clean Au(100) surface after uptake of 5.9 Br atoms/nm², 1.34 nm² cell
functional: r2SCAN+rVV10
remark: from a provisional projection
mean ICOHP for Br-Au pairs where the added Br binds to 2 Au: -1.58 eV
mean Br-Au bond order (ICOBI) for added Br bonded to 2 Au: 0.29

the reaction AlCl2* → AlCl* + Cl* on Rh(211)
functional: RPBE//rev-vdW-DF2
remark: the top lies below the separated reactants or products
E_TS − E_IS, with the adsorbed reactant as initial state: -0.07 eV